When the reaction C6H6* → cyclo[CCHCHCHCHCH]* + H* on Ru/Si-terminated CsCl-type RuSi(110) precovered with 14.4 Si per nm² (0.97 nm² cell) is calculated with r²SCAN+rVV10//rev-vdW-DF2 (remark: the same calculation in rev-vdW-DF2 missed its lab check on clean surfaces' barriers), the forward barrier Ea,fwd, referenced to the adsorbed reactant is 1.37 eV and the TS energy vs. gas-phase reactant is 0.84 eV.

We ran r²SCAN+rVV10//rev-vdW-DF2 on CH₃CH₂I* dissociation to CH₂CH₂I* + H* on (CH₃)₃CN/Mo(110) with 2.9 (CH₃)₃CN species/nm² (1.75 nm² cell) (remark: the same calculation in rev-vdW-DF2 missed its lab check on clean surfaces' barriers; the barrier may be too high, as the path starts above the reactants' lowest state; the path may rise further; only an estimate, as no saddle converged; further bonds break past the saddle) and found that its forward barrier Ea,fwd, referenced to the adsorbed reactant is 0.76 eV.

We ran RPBE//rev-vdW-DF2 on the reaction CHCHCHCHCH* → CHCHCHCHC* + H* on Si-terminated Mo5Si3(110) and found that its forward barrier Ea,fwd, referenced to the adsorbed reactant is 0.85 eV.

We ran RPBE//rev-vdW-DF2 on the surface reaction CH₃CH(CH₃)OH* → CH₃C(CH₃)OH* + H* on the (0001) face of ruthenium at an initial methylcyclopentadienyl (MeCp) coverage of 1.9 nm⁻² (1.59 nm² cell) (remark: the reactant is unbound in this method, so this means little) and found that its forward barrier Ea,fwd, referenced to the adsorbed reactant is 1.31 eV.

When scission of surface-bound CH₃CH into surface-bound CH₃ and CH on the Co/Si termination of CoSi₂(110) is calculated with r²SCAN+rVV10//rev-vdW-DF2 (remark: the same calculation in rev-vdW-DF2 missed its lab check), the forward barrier Ea,fwd, referenced to the adsorbed reactant is 2.18 eV.

When the reaction Cu(Cp)* → Cu(cyclo[CCHCHCHCH])* + H* on Al/Cu-terminated θ-CuAl2(101) is calculated with RPBE//rev-vdW-DF2, the forward barrier Ea,fwd, referenced to the adsorbed reactant is 1.35 eV.

When the reaction AlCpI* → AlI* + (Cp)* on Al-terminated NiAl(100) is calculated with rev-vdW-DF2 (remark: this method missed its lab check; an adsorbate's ring lies on the surface, and has nearly left its metal; the barrier may be far too high, as the path may not begin at the reactant's lowest pose; further bonds break past the saddle), the forward barrier Ea,fwd, referenced to the adsorbed reactant is 0.56 eV.

When the reaction Si2H6* → 2 SiH3* on Si-terminated tetragonal WSi2(112) precovered with 4.0 N(CH3)2 per nm² (1.24 nm² cell) is calculated with optB88-vdW//rev-vdW-DF2 (remark: the same calculation in rev-vdW-DF2 missed its lab check on clean surfaces' barriers; DFT didn't follow the whole path), the forward barrier Ea,fwd, referenced to the adsorbed reactant is 1.32 eV, the reverse activation energy relative to the separately adsorbed products is 1.93 eV, the TS energy vs. gas-phase reactant is 0.86 eV and the ΔEa,app (covered − clean), with gas-phase reference states is 0.66 eV.

We ran RPBE//rev-vdW-DF2 on the surface reaction SiCl₄(a) → SiCl₃(a) + Cl(a) on the Si termination of TaSi₂(101̄2) in the presence of 11.8 preadsorbed Si atoms per nm² (1.53 nm² cell) (remark: DFT didn't follow the whole path; the reactant is unbound in this method, so this means little) and found that its forward barrier Ea,fwd, referenced to the adsorbed reactant is 0.67 eV.

When the reaction SiH3CH3* → CH3* + SiH3* on Si-terminated PtSi(011) (axes b < a < c) precovered with 3.8 CH2CHCH2 per nm² (1.58 nm² cell) is calculated with rev-vdW-DF2 (remark: this method missed its lab check on clean surfaces' barriers; the barrier may be too high, as the path starts above the reactants' lowest state), the forward barrier Ea,fwd, referenced to the adsorbed reactant is 2.26 eV, the reverse activation energy relative to the separately adsorbed products is 2.76 eV, the TS energy vs. gas-phase reactant is 1.90 eV and the ΔEa,app (covered − clean), with gas-phase reference states is 0.97 eV.

We ran RPBE//rev-vdW-DF2 on the reaction (Cp)* → cyclo[CCHCHCHCH]* + H* on Rh(100) and found that its forward barrier Ea,fwd, referenced to the adsorbed reactant is 1.39 eV.

When the reaction Al(CH3CH(CH2)CH3)3* → Al(CH3CH(CH2)CH3)2* + CH3CH(CH2)CH3* on Al/Cu-terminated η2-CuAl(001) (axes b < c < a) is calculated with RPBE//rev-vdW-DF2 (remark: a pose with a barely broken bond is lower; the reactant is unbound in this method, so this means little), the forward barrier Ea,fwd, referenced to the adsorbed reactant is 0.37 eV.

When CH₃NH* dissociation to CH₂NH* and H* on Mo/Si-terminated t-MoSi₂(110) is calculated with optB88-vdW//rev-vdW-DF2 (remark: the same calculation in rev-vdW-DF2 missed its lab check), the forward barrier Ea,fwd, referenced to the adsorbed reactant is 1.03 eV.

When the reaction Ni(CH2CHCH2)(Cp)* → Ni(Cp)* + CH2CHCH2* on Ni-terminated δ-Ni2Si(100) (axes b < a < c) precovered with 4.8 I per nm² (1.05 nm² cell) is calculated with r²SCAN+rVV10//rev-vdW-DF2 (remark: the same calculation in rev-vdW-DF2 missed its lab check on clean surfaces' barriers; a lower path may have been missed; DFT didn't follow the whole path), the forward barrier Ea,fwd, referenced to the adsorbed reactant is 0.98 eV and the TS energy vs. gas-phase reactant is 0.00 eV.

When the reaction HfH(cyclo[CCHCHCHCH])Cl* → HfH(cyclo[CCHCHCHCH])* + Cl* on Hf/N-terminated HfN(100) is calculated with rev-vdW-DF2 (remark: this method missed its lab check), the forward barrier Ea,fwd, referenced to the adsorbed reactant is 1.07 eV.

When O₂ dissociation (O₂* → 2 O*) on Ir(111) with 1.2 preadsorbed Cp ligands per nm² (1.61 nm² cell) is calculated with rev-vdW-DF2 (remark: this method missed its lab check on clean surfaces' barriers), the forward barrier Ea,fwd, referenced to the adsorbed reactant is 0.10 eV and the reverse activation energy relative to the separately adsorbed products is 2.38 eV.

When the reaction AlH3(N(CH3)3)* → AlH2(N(CH3)3)* + H* on Al/Rh-terminated RhAl(110) precovered with 5.9 Cl per nm² (1.01 nm² cell) is calculated with RPBE//rev-vdW-DF2 (remark: the layer rearranges into a higher form than its reference, and a lower one may exist), the forward barrier Ea,fwd, referenced to the adsorbed reactant is 0.11 eV, the TS energy vs. gas-phase reactant is -1.49 eV and the ΔEa,app (covered − clean), with gas-phase reference states is 0.68 eV.

When the NiSi(010) surface step CH₂C(ad) → CHC(ad) + H(ad) (Ni/Si-terminated, cell edges b < a < c) is calculated with optB88-vdW//rev-vdW-DF2 (remark: the same calculation in rev-vdW-DF2 missed its lab check), the forward barrier Ea,fwd, referenced to the adsorbed reactant is 1.46 eV.

We ran RPBE//rev-vdW-DF2 on the elementary step *SiFI₃ → *SiI₃ + *F on the Si/Ti-terminated (131) facet of TiSi₂ (C54 structure, a < b < c) (remark: an adsorbate has partly split; close to its periodic image, so may depend on the cell's size; the path may rise further; it probably has a faster way to split; only an estimate, as no saddle converged) and found that its forward barrier Ea,fwd, referenced to the adsorbed reactant is 0.68 eV.

We ran RPBE//rev-vdW-DF2 on Si₃H₈* → SiH₃SiHSiH₃* + H* on Co/Si-terminated CoSi(100) with 3.4 preadsorbed CO per nm² (1.17 nm² cell) (remark: it may split as it lands; the barrier may be too low, as DFT didn't follow the whole path; the top lies below the separated reactants or products) and found that its forward barrier Ea,fwd, referenced to the adsorbed reactant is -0.06 eV.

When the reaction AlH3(N(CH3)3)* → AlH2(N(CH3)3)* + H* on Al/Co-terminated CoAl(110) precovered with 3.3 PF3 per nm² (0.91 nm² cell) is calculated with RPBE//rev-vdW-DF2, the forward barrier Ea,fwd, referenced to the adsorbed reactant is 0.03 eV, the TS energy vs. gas-phase reactant is -1.96 eV and the ΔEa,app (covered − clean), with gas-phase reference states is 0.48 eV.

We ran rev-vdW-DF2 on the elementary step CH₃NC(CH₃)(O)NCH₃* → Me-amd* + O* on Co(0001) (Me-amd = N,N'-dimethylacetamidinate) (Me-amd: N,N'-dimethylacetamidinate) (remark: this method missed its lab check) and found that its forward barrier Ea,fwd, referenced to the adsorbed reactant is 0.17 eV.

We ran optB88-vdW//rev-vdW-DF2 on the reaction SiICH3* → CH3* + SiI* on Si/Ti-terminated Ti5Si3(0001) (remark: the same calculation in rev-vdW-DF2 missed its lab check; the program warned about an electronic state; the saddle has no imaginary mode on a rigid slab) and found that its forward barrier Ea,fwd, referenced to the adsorbed reactant is 1.22 eV.

When Nb(CH₃)₃Cl₂* → Nb(CH₃)₂Cl₂* + CH₃* on Si-terminated NbSi₂(101̄2) with 13.7 preadsorbed Si atoms/nm² (1.53 nm² cell) is calculated with RPBE//rev-vdW-DF2 (remark: an adsorbed state may be short-lived; a ligand has nearly left the adsorbed molecule; the layer has a lower arrangement that the search missed; the barrier may be too high, as the path starts above the reactants' lowest state; the reactant is unbound in this method, so this means little), the forward barrier Ea,fwd, referenced to the adsorbed reactant is 1.08 eV.